Calculated properties

thermal ALD of Mo on Mo(110) from MoHCp(CO)3, then O3, then H2, doses: 10 Pa for 2 s then 100 Pa for 10 s then 100 Pa for 10 s, with 5 s purges by a mean-field microkinetic model on optB88-vdW//rev-vdW-DF2 (worse than guessing on published processes) (remark: this model missed its lab check; the model has no sink for the precursor's carbon, so any that stays limits growth; saturation is unsure, as dense layers rebuild the surface; no growth of Mo, with solid MoO2 favoured; that may be false, as this functional puts deposition too far uphill) → net Mo gain per ALD cycle at a substrate temperature of 100 °C 0.00 atoms/nm², net Mo gain per ALD cycle at a substrate temperature of 200 °C 0.00 atoms/nm²